DFT results

formula & symmetry & case & method & Huang-Rhys factor of the defect & room-temperature spectral width of the acceptor emission [eV] \\
\hline
Sc2GeSe4 & Fd-3m & As on Se's site & the study of a defect (r²SCAN+rVV10, along one configuration coordinate) & 7.7 & 0.23 \\